Calculated properties

| Formula | Space group | System | Method | Density of states within about 0.4 eV of the Fermi energy [states/eV per atom] |
|---|---|---|---|---|
| SrIr5Zn7 | C2 | neutral Ir vacancy (next to 4 Ir and 6 Zn), 26-atom cell | HSE12 | 0.299 |